Simulation summary

We ran rVV10 on SnGeSb4Se8 (space group C2/m) and found that its lattice constant a is 26.09 Å, its lattice constant b is 4.142 Å, its lattice constant c is 7.196 Å, its density is 5.621 g/cm³, its mean distance to the nearest neighbour is 2.866 Å and its β of the conventional cell is 95.36 °.
We ran GGA-PBEsol on a gallium-for-zinc substitution (site 1 of 2) in 4H-zinc(II) sulfide (on 1 of 16 sublattice sites) and found that its lattice constant a is 3.805 Å, its lattice constant c is 12.46 Å, its mean distance from the doped site to its 4 nearest neighbours is 2.421 Å and its change in volume per atom is 1.322 %.
When monoclinic BiSb3SeTe5 (space group Cm, monoclinic) is calculated with PBE+D3(BJ), the lattice constant a is 7.380 Å, the lattice constant b is 4.261 Å and the lattice constant c is 19.89 Å.
We ran GGA-PBE on a carbon-for-nitrogen substitution in hexagonal Li3N (trilithium nitride) (space group P6/mmm, hexagonal) (doped at 1 in 8, biaxially strained by +1% in the (0001) plane) and found that its lattice constant a is 3.671 Å, its lattice constant c is 3.906 Å, its mean distance from the doped site to its 8 nearest neighbours is 2.130 Å and its change in volume per atom is 1.178 %.
When a selenium-for-antimony substitution in orthorhombic AlGaAsSb (space group Pmm2, orthorhombic) (25% Se substitution) is calculated with GGA-PBEsol, the lattice constant a is 4.152 Å, the lattice constant b is 4.134 Å, the lattice constant c is 5.930 Å, the mean distance from the doped site to its 4 nearest neighbours is 2.588 Å and the change in volume per atom is -1.321 %.
We ran PBE+D3(BJ) on Sb substituting for Mo (site 3 of 3) in WMo3S8 (space group Pmm2) (1 in 6) and found that its lattice constant a is 3.231 Å, its lattice constant b is 11.94 Å, its lattice constant c is 5.608 Å, its mean distance from the doped site to its 6 nearest neighbours is 2.530 Å and its change in volume per atom is 4.158 %.
We ran GGA-PBEsol on orthorhombic NbTiSi4 (space group F222, orthorhombic) and found that its lattice constant a is 4.787 Å, its lattice constant b is 8.260 Å, its lattice constant c is 8.579 Å, its density is 4.957 g/cm³, its mean distance to the nearest neighbour is 2.536 Å and its mean distance from Nb to its 10 nearest neighbours is 2.685 Å.
We ran GGA-PBEsol on a sulfur-for-nitrogen substitution (next to 2 Al) in monoclinic Al2In2N3P (space group Cm, monoclinic) (on 1 of 12 sublattice sites) and found that its lattice constant a is 12.98 Å, its lattice constant b is 3.523 Å, its lattice constant c is 6.129 Å, its mean distance from the doped site to its 2 nearest neighbours is 2.348 Å and its change in volume per atom is 4.100 %.
We ran GGA-PBE on a germanium-for-indium substitution (4-fold site) in orthorhombic In2Ca2O5 (space group Ima2, orthorhombic) (on 1 of 8 sublattice sites) and found that its lattice constant a is 15.24 Å, its lattice constant b is 5.913 Å, its lattice constant c is 5.818 Å, its mean distance from the doped site to its 4 nearest neighbours is 1.821 Å and its change in volume per atom is -0.382 %.
When In substituting for Zn (site 1 of 3) in LaPt2Zn (space group P63/mmc) (1 in 6) is calculated with GGA-PBEsol, the lattice constant a is 5.570 Å, the lattice constant c is 16.74 Å, the mean distance from the doped site to its 6 nearest neighbours is 2.720 Å and the change in volume per atom is 1.862 %.
We ran DFT-LDA on B1 cadmium(II) oxide and found that its lattice constant a is 4.656 Å, its density is 8.449 g/cm³, its mean distance to the nearest neighbour is 2.328 Å and its shortest distance between two atoms is 2.328 Å. In experiments on CdO (Fm-3m), a = 4.698 Å (cubic) and the density is 8150 kg/m³ (cubic, 298 K).
When trigonal Al2InN3 (space group P3m1, trigonal) is calculated with GGA-PBE, the lattice constant a is 3.254 Å and the lattice constant c is 8.083 Å.
When an antimony-for-cadmium substitution (site 1 of 4) in monoclinic ordered CdSe0.75Te0.25 (space group Cm, monoclinic) (6.25% Sb substitution) is calculated with GGA-PBE, the lattice constant a is 16.59 Å, the lattice constant b is 4.483 Å, the lattice constant c is 7.766 Å, the mean distance from the doped site to its 4 nearest neighbours is 2.908 Å and the change in volume per atom is 1.794 %.
We ran r²SCAN on a cadmium-for-aluminum substitution (site 1 of 5) in rhombohedral ordered AlP0.2As0.8 (space group R3m, rhombohedral) (on 1 of 15 sublattice sites) and found that its lattice constant a is 3.991 Å, its lattice constant c is 49.27 Å, its mean distance from the doped site to its 4 nearest neighbours is 2.605 Å and its change in volume per atom is 1.280 %.
We ran GGA-PBE on rhombohedral NbTaLi2S6 (space group R3, rhombohedral) and found that its lattice constant a is 6.320 Å, its lattice constant c is 16.91 Å, its density is 4.089 g/cm³, its mean distance to the nearest neighbour is 2.375 Å and its mean distance from Li to its 6 nearest neighbours is 2.595 Å.
We ran GGA-PBEsol on rock-salt NbC (space group Fm-3m) and found that its lattice constant a is 4.447 Å, its density is 7.923 g/cm³, its mean distance to the nearest neighbour is 2.224 Å and its shortest distance between two atoms is 2.224 Å. Experiment gives it a = 4.477 Å (rock salt) and a density of 7.76 g/cm³ (NaCl type).
We ran GGA-PBE on orthorhombic ordered In0.5Al0.5N (space group Pmc21, orthorhombic) (ε_biaxial = +0.8%, strain plane (001) in the ordered-cell basis) and found that its lattice constant a is 3.348 Å, its lattice constant b is 5.863 Å and its lattice constant c is 5.399 Å.
When a manganese-for-ruthenium substitution (next to 1 Ge, 6 Ru and 6 Si) in rhombohedral ordered RuGe0.25Si0.75 (space group R3, rhombohedral) (25% Mn substitution) is calculated with GGA-PBE, the lattice constant a is 6.668 Å, the lattice constant c is 8.265 Å, the mean distance from the doped site to its 13 nearest neighbours is 2.695 Å and the change in volume per atom is -2.741 %.
We ran GGA-PBEsol on tetragonal perovskite barium titanium oxide and found that its lattice constant a is 3.955 Å and its lattice constant c is 4.044 Å. Experimentally, it has a = 3.992, c = 4.032 Å (tetragonal perovskite).
We ran GGA-PBEsol on a zinc-for-aluminum substitution (site 2 of 5) in trigonal ordered W0.5Mo0.5Al5 (space group P312, trigonal) (on 1 of 30 sublattice sites) and found that its lattice constant a is 4.878 Å, its lattice constant c is 8.820 Å, its mean distance from the doped site to its 12 nearest neighbours is 2.776 Å and its change in volume per atom is -0.119 %.
We ran GGA-PBE on Nb (space group Im-3m) and found that its lattice constant a is 3.307 Å, its density is 8.534 g/cm³, its mean distance to the nearest neighbour is 2.864 Å and its mean distance from Nb to its 8 nearest neighbours is 2.864 Å. Experiment gives it a = 3.301 Å (bcc, 293 K, hydrogen free) and a density of 8.55 g/cm³ (298 K).
We ran GGA-PBEsol on NiCu (space group Pm-3m) and found that its lattice constant a is 2.789 Å, its density is 9.361 g/cm³, its mean distance to the nearest neighbour is 2.415 Å and its shortest distance between two atoms is 2.415 Å.
We ran GGA-PBEsol on a phosphorus-for-selenium substitution (next to 1 Mg and 3 Zn) in trigonal ordered Mg0.5Zn0.5Se (space group P3m1, trigonal) (doped at 1 in 18, biaxially strained by -0.8% in the (0001) plane) and found that its lattice constant a is 4.053 Å, its lattice constant c is 6.739 Å, its mean distance from the doped site to its 4 nearest neighbours is 2.372 Å and its change in volume per atom is -0.185 %.
When rock-salt ScN (space group Fm-3m) is calculated with GGA-PBE, the lattice constant a is 4.510 Å, the density is 4.268 g/cm³, the mean distance to the nearest neighbour is 2.255 Å and the shortest distance between two atoms is 2.255 Å. As measured, it has a = 4.502 Å (rocksalt) and a density of 4.21 g/cm³ (B1).